At the r2SCAN meta-GGA level, an O atom (bonded to 2 In and 2 Zn; to 2 In and 1 Zn without the defect; 3.75 Å from the defect) at interstitial H (charge +1; as a hydroxyl; nearest metals Zn at 2.4 Å, Zn at 2.4 Å, Zn at 2.5 Å, In at 2.7 Å and Zn at 2.7 Å) in a-In-Zn-O (cation ratio In:Zn = 1:5) (remark: such values missed their lab check; a learned potential made the glass) shows an oxygen-17 quadrupolar coupling C_Q of -3.17 MHz and an asymmetry parameter η of the electric field gradient tensor of 0.35.

According to HSE06 on r2SCAN+rVV10 geometries, Hf0.5Zr0.5O2 in space group Pca2₁ (No. 29) ((101) film at +2% biaxial strain, one quasi-random Hf16Zr16O64 cell, lowest unconstrained path found for polarization reversal in 32 formula units) has a calculated energy band gap (at the transition state) of 5.8 eV.

At the harmonic transition-state theory on RPBE//rev-vdW-DF2 level, the reaction CH3CH2CH2* → CH3CHCH2* + H* on Pt(111) shows a 200 °C forward rate constant, log10(k/s⁻¹) of 5.5, a 300 °C forward rate constant, log10(k/s⁻¹) of 6.8, a 400 °C forward rate constant, log10(k/s⁻¹) of 7.7 and a base-10 logarithm of the per-site reverse rate constant in s⁻¹ at 300 °C and unit coverages of 5.2.

According to HSE06 ΔSCF on r2SCAN+rVV10 geometries, a C atom (in C5H2F6O2; bonded to O and 2 C) of reacted hexafluoroacetylacetone (enol) (inserted into a surface Ge-Si bond) on Si0.5Ge0.5(100), with OH on each dimer's Si and H on its Ge, on alternate sides of the row (coverage 0.82 per nm²) (remark: its lab check passed, but had no case like this; one random arrangement of the alloy; other products may be lower; less sure, as electrons probably drifted into a level that the hole pulls down) has a C 1s binding energy (referenced to the vacuum level of the adsorbate-free surface, calibrated to one measured line) of 291.19 eV.

According to r2SCAN meta-GGA, the 12 O atoms (those within 4 Å of the defect) at an O vacancy (charge +2; the missing O was bonded to 2 Ga and 1 Zn; nearest metals Ga at 2.0 Å, Zn at 2.1 Å, Zn at 2.7 Å, Ga at 3.2 Å and Ga at 3.2 Å) in amorphous In-Ga-Zn oxide (In:Ga:Zn = 2:3:1) (remark: not checked against measurements; a learned potential made the glass; includes a lasting rearrangement of the glass; without the cell's charged background, about 0.2 eV higher per unit of positive charge) has a mean initial-state chemical shift in O 1s binding energy with respect to the same sites in the defect-free host of 0.41 eV.

According to r2SCAN meta-GGA, Fe on Si's site in Ti5Si3 (P63/mcm) (rich limits set by the pure elements or spontaneous vacancies, ignoring other compounds) (remark: not checked against measurements) has a defect formation energy of dissolved Fe, Ti-rich chemical potentials, bulk Fe reference of 0.45 eV and a defect formation energy of dissolved Fe, Si-rich chemical potentials, bulk Fe reference of 2.62 eV.

According to r2SCAN+rVV10, the etch step (*Ge)SiH2F → *GeF + SiH2(g) (SiH2 leaving) on Ge(111):H (1 H per top Ge) (1.25 nm² cell) (remark: its k-points omit Γ, so the gap may be too wide) has an E_HOMO − E_vac of the slab before reaction of -4.79 eV and an E_LUMO − E_vac of the slab before reaction of -3.30 eV.

At the r2SCAN meta-GGA level, an O atom (bonded to 3 In and 1 Zn; 2.52 Å from the defect) at an O vacancy (charge 0; the missing O was bonded to 3 In; nearest metals In at 1.8 Å, In at 1.9 Å, In at 2.2 Å, Zn at 3.4 Å and Zn at 3.5 Å) in a-In-Zn-O (cation ratio In:Zn = 5:1) (remark: such values missed their lab check; a learned potential made the glass; it may ionize in a larger cell; includes a lasting rearrangement of the glass) shows an oxygen-17 quadrupolar coupling C_Q of -2.35 MHz and an asymmetry parameter η of the electric field gradient tensor of 0.65.

At the r2SCAN+rVV10 level, polar orthorhombic (Pca21) HfO2 with Sc on 6.25% of the cation sites and V on 6.25% of the cation sites (stress-free, one quasi-random Hf28Sc2V2O64 cell, uniform polarization reversal through the tetragonal structure) (remark: this method missed its lab check; the tetragonal structure is distorted; real films switch at far lower fields) shows an intrinsic coercive field from max. dE/dP along the path, forward switching of 11.5 MV/cm and a backward intrinsic coercive field (maximum-slope estimate from the switching path) of 11.6 MV/cm.

At the binary-encounter-Bethe (BEB) theory on G0W0 levels//ωB97X-D3(BJ) level, gaseous Mo(O)H (name: hydridooxomolybdenum) (remark: not checked against measurements) shows a total ionization cross section at an incident electron energy of 70 eV of 7.59 Å², a total ionization cross section at an incident electron energy of 100 eV of 7.42 Å², a total ionization cross section at an incident electron energy of 200 eV of 6.01 Å², a total ionization cross section at an incident electron energy of 500 eV of 3.61 Å² and a total ionization cross section at an incident electron energy of 1000 eV of 2.21 Å².

According to DD-r2SCAN, the Ga-Ta pair (Ga_Sn–Ta_Sn) in rutile tin(IV) oxide (#136) (in its lowest form at each charge) (remark: not checked against measurements) has a relaxation volume of the defect with charge 0 of -6.2 Å^3, a strain derivative of the formation energy in charge state 0 under tensile biaxial strain in the (001) plane of 75 meV/% and a slope of defect formation energy vs. axial tensile strain, uniaxial stress in the [100] direction, q = 0 of 15 meV/%.

According to PBEsol + Landauer transport, Mg solute at the (10-13)[1-210] STGB in hcp Ru (substituting for Ru, 2.25 solute atoms per nm²) (remark: the same calculation in r2SCAN missed its lab check on pure metals' clean boundaries; may not be converged) has a change in specific resistance relative to the clean grain boundary of 0.189 fΩ m², an area-specific resistance of 0.509 fΩ m², a mean electron reflection probability of 47.1 % and a Landauer conductance per unit area of 0.9245 ×10¹⁵ S/m².

At the r2SCAN+rVV10 level, Pca2₁ ZrO2 with Ge on 3.12% and Sn on 3.12% of the cation sites (stress-free, one quasi-random Zr30GeSnO64 cell, uniform polarization reversal with oxygen crossing the cation planes, through Pbcm) (remark: not checked against measurements) shows a ferroelectric switching barrier of 135.4 meV per formula unit, an energy difference between the reversed and initial states at fixed dopant positions of 1.0 meV per formula unit and a spontaneous polarisation along c, taken as half the switched charge of 72.6 μC cm⁻².

At the r2SCAN meta-GGA level, Pt_Ta in a-Ta39Al14N47 (mean over sites) (remark: not checked against measurements; a learned potential made the glass) shows a formation energy of the substitutional atom, bulk Pt and Ta references of 1.39 eV.

At the r2SCAN meta-GGA level, Hf on Si's site near the interface of orthorhombic Hf0.5Zr0.5O2(100) on amorphous SiO2 (6.0 Å into the amorphous SiO2 from interface 2, at a site bonded to 4 O, Fermi level at the VBM of orthorhombic Hf0.5Zr0.5O2, against hcp Hf and Si) (remark: one site in one model; not checked against measurements) shows an E_f (q = 0) of -0.37 eV.

According to PBEsol on HSE06 geometries, the Ta interstitial in sapphire (aluminum(III) oxide) (charge +2, spin 1/2, about Ci symmetry, nucleus: Al with 6 O at 1.82 to 2.02 Å, 3.71 Å from the atom with the most spin, mean of 4 alike) (remark: this charge is never the stable one; the isotropic part lacks core polarization) has an isotropic hyperfine parameter a for ²⁷Al of 12.0 MHz and a ²⁷Al anisotropic hyperfine constant b (A∥ = a + 2b) of 0.82 MHz.

According to rev-vdW-DF2 with HSE06 band edges, a Rh atom occupying an Y lattice site in YAG (yttrium aluminium garnet) (with the pure elements as reservoirs) (remark: not checked against measurements) has an E_form (E_F at midgap) of 9.94 eV and an equilibrium charge state for a mid-gap Fermi level of 0.00 e.

At the LC-ωPBE-D3(BJ)/SMD//B3LYP-D4 level, Si–H bond oxidation in SiH2(OH)-H by aqueous peracetic acid (PAA) (3 further explicit waters, etchant at 1 mol/L, multistep oxidation) (remark: this method missed its lab check; in ωB97M-V/SMD it lies below a neighboring minimum, so is no barrier from that side) shows a G(TS2, 2 H transfers) − G(separated reactants) at 25 °C of 61.2 kJ/mol.

At the HISS level, an Al vacancy near the heterointerface of Al0.5Ga0.5N grown pseudomorphically on GaN(0001) (1.6 Å into the Al0.5Ga0.5N from interface 1, the Ga face, (0001), of GaN against Al0.5Ga0.5N, at a site bonded to 4 N) (remark: one site in one model; the same calculation in HSE06 missed its lab check) shows an effective U for charge state -1 of 0.52 eV and an effective U for charge state -2 of 0.44 eV.

At the RPBE//rev-vdW-DF2 level, MoOCl4* → MoCl4* + O* on Mo(321) already carrying 10.8 × 10¹⁴ NH/cm² (1.11 nm² cell) (remark: the layer rearranges into a higher form than its reference, and a lower one may exist; a pose with a barely broken bond is lower; an adsorbed state may be short-lived; only an estimate, as no saddle converged) shows a barrier height from the adsorbed reactant to the transition state of 0.52 eV.

At the PBEsol on HSE06 geometries level, Mg on Ga's site next to a vacancy of P in zinc-blende GaP (F-43m) (charge -1, spin 1/2, about Cs symmetry, nucleus: Ga with 3 P at 2.38 to 2.41 Å, with the most spin) (remark: the isotropic part lacks core polarization) shows an isotropic hf interaction constant a of ⁶⁹Ga of 1606 MHz and an axial hyperfine coupling constant b of ⁶⁹Ga (with A∥ = a + 2b) of 59.5 MHz.

At the r2SCAN with a full core hole level, an O atom (neighbours Ga at 1.83 Å (which has 4 O), Ga at 1.90 Å (5 O), In at 2.11 Å (6 O)) in a-In-Ga-O (cation ratio In:Ga = 1:5) (defect-free, quenched sample 5, 1 eV broadening, energy scale calibrated to ZnO's measured peak) (remark: such values missed their lab check; a learned potential made the glass) shows an oxygen K-edge XAS onset (0.25 Mb cross-section threshold) of 532.45 eV, an O K-edge absorption centroid position in the 528–548 eV window of 539.04 eV, an energy of the 1st of 4 peaks in the oxygen K-edge X-ray absorption spectrum of 533.8 eV, an energy of the 2nd of 4 peaks in the O K-edge XANES of 537.9 eV, an O K-edge photoabsorption peak location (no. 3 of 4) of 539.3 eV and an E_peak (O K-edge XAS, peak 4 of 4) of 545.1 eV.

At the optB88-vdW//rev-vdW-DF2 level, the reaction Co(CO)4* → Co(CO)3* + CO* on Al/Co-terminated CoAl(110) precovered with 14.3 Al per nm² (0.91 nm² cell) (remark: the same calculation in rev-vdW-DF2 missed its lab check on clean surfaces' barriers; the surface itself rearranges; no saddle was found on the path) shows an activation energy along the proposed path, from the adsorbed reactant of 0.29 eV and an apparent activation energy along the proposed path, relative to the reactant in the gas phase of -2.28 eV.

At the r2SCAN meta-GGA level, the C-Y pair (C_O–Y_Zr) in monoclinic zirconium(IV) oxide (#14) (charge +3, at a 3-fold site of O, C1 symmetry, local vibrational mode: the 2nd highest of 3, mainly a stretch of O-C) shows a fractional contribution of the defect's carbon atom to the kinetic energy of the mode of 0.66, a fraction of the mode's kinetic energy on one O atom 1.32 Å from the defect C atom of 0.28 and a fraction of the mode's kinetic energy on one O atom 1.30 Å from the defect C atom of 0.04.